First-principles data

r2SCAN predicts that orthorhombic MgSeO4 (space group Pnma) has an electron density of states mass of 0.55 m_e, an effective density of conduction states at 300 K of 1e+19 per cm³, a distance to the next conduction band of 1.14 eV, a hole mass of 2.7 m_e, a hole density of states mass of 4.5 m_e and an effective density of valence states at 300 K of 2.4e+20 per cm³.
r2SCAN gives orthorhombic BaPdAl4 (space group Cmcm) a states at the Fermi level of 0.32 per eV per atom.
r2SCAN+U predicts that monoclinic In3CrO6 (space group P21/c) has a mean electron mass of 0.27 electron masses.
r2SCAN predicts that Sc3Ru2Zn (space group P4/mmm) has an interband ε2 (0.5 eV) of 50, an interband ε2 (0.75 eV) of 15, an interband ε2 (1 eV) of 7.7, an interband ε2 (1.25 eV) of 10, an interband ε2 (1.5 eV) of 10 and an interband ε2 (2 eV) of 14.
r2SCAN gives Ca8In2Bi (space group Immm) a nearest neighbours (Ca–Bi) of 3.23 Å, a nearest neighbours (Ca–In) of 3.36 Å and a nearest neighbours (Ca–Ca) of 3.38 Å.
r2SCAN predicts that orthorhombic Pt3Cu2Au (space group Fddd) has a unscreened plasma energy of free electrons of 3.59 eV, a least unscreened plasma energy over polarisations of 3.36 eV, a plasmonic quality −ε1/ε2 at 633 nm of 0.62, a sunlight absorbed by an opaque piece of 30 %, a daylight through a 10 nm film of 21 % and a width of hyperbolic range of 0.00 eV.
r2SCAN predicts that hexagonal YbMg2Cu9 (space group P63/mmc) has a field gradient Vzz (Mg) of 0.10 ×10²¹ V/m², a field gradient's asymmetry (Mg) of 0.00, a quadrupole coupling size (Mg) of 0.471 MHz and a highest NQR line (Mg) of 0.141 MHz.
r2SCAN predicts that hexagonal ordered CaMg1.5Cd0.5 (space group P63/mmc) has a mean Bader basin volume (Ca) of 17.6 Å³, a mean Bader basin volume (Mg) of 23.7 Å³ and a mean Bader basin volume (Cd) of 55.3 Å³.
r2SCAN predicts that hexagonal Gd(OH)3 has a shear modulus of 31.3 GPa, a Young's modulus of 83.0 GPa, a Poisson ratio of 0.32, a density of 5.51 g/cm³, a hydrostatic bulk modulus of 76.4 GPa and a universal anisotropy index of 0.33. When it is measured, the density is 5.56 g/cm³.
r2SCAN+rVV10 gives monoclinic Si3PH9 (space group P21/c) an electron mass (at 18° from the normal to the bc plane) of 0.95 m_e, an electron mass (along b) of 1.6 m_e and an electron mass (at 18° from c) of 3.2 m_e.
r2SCAN+rVV10 gives C15H14N2O2 (space group P-1) a hole mass (at 11° from [11−1]) of 4.9 m_e and a hole mass (at 20° from b) of 13 m_e.
HSE06 gives SrMn2(PO4)2 (space group R-3) a sizes of the largest moments within atomic spheres (Mn) of 4.22 μB.